Simulation summary

PBEsol+DMFT predicts that rhombohedral Y₃Ni₃Zn₂N₂ (space group R3̄m, no. 166) has a largest persistent d-electron local moment in the paramagnet of 0.073 μB, a largest instantaneous d-shell moment m_inst of 1.011 μB and a quasiparticle mass renormalisation of 1.196.

r2SCAN+D3(BJ) gives C6H6O7 (space group P212121) (at 2 GPa) a mh* (harmonic average over directions) of 8.062 m₀.

DFT-LDA predicts that monoclinic Ge₅C₇ (space group Cm, no. 8) has a theoretical electronic band gap of 0.00 eV.

DFT-LDA predicts that monoclinic MnSnSe₄ (space group P2/m, no. 10) (moments aligned in the same direction) has a theoretical electronic band gap of 0.00 eV.